Calculated properties

formula, symmetry, theory, result
AgAu4Sb, "P-6m2, No. 187", BLYP, density of states within about 0.2 eV of the Fermi level 0.340 states/eV per atom
GaAlP2, "P3m1, No. 156", GFN1-xTB (tight binding), volume 21.9 Å³/atom